DFT results

Ta2Si [I4/mcm], free-standing 0.63 nm diameter [100] nanowire, 12 atoms per repeat, as Ta8Si4 | PBEsol on rescaled r2SCAN geometries | maximum magnetic moment per atomic site 0.11 μ_B | lowest signed atom-resolved magnetic moment (positive along the largest moment) 0.00 μ_B | sum of local magnetic moments per 12-atom cell 0.38 μ_B
niobium arsenide [I4_1md], free-standing 1.13 nm thick (112) film, thickness: 10 atomic layers, termination: asymmetric (Nb on top), adsorbate: N (ordered, top side only), coverage: 3.2 atoms/nm² | RPBE on rescaled r2SCAN geometries (remark: functionals differ widely on its moments) | maximum magnetic moment per atomic site 0.00 μ_B
Ru2Si [Pnma], free-standing 0.7 nm thick (100) film, 16 atomic layers thick, Ru surface and Si subsurface layers on each side, 0.18 Å apart before relaxation | r2SCAN (remark: magnetic here, unlike the bulk, perhaps spuriously; functionals differ widely on its moments) | maximum magnetic moment per atomic site 0.21 μ_B | lowest signed atom-resolved magnetic moment (positive along the largest moment) -0.01 μ_B | sum of local magnetic moments per 16-atom cell 0.96 μ_B